Within r2SCAN+rVV10, a single Mg adatom at an A step (with a square microfacet) of Zn(0001) is found to have a d_NN(Zn) at the step foot of 2.73 Å, a q_Bader at the step foot of 1.24 e and an unsigned Hirshfeld atomic spin moment at the foot of the step of 0.00 Bohr magnetons.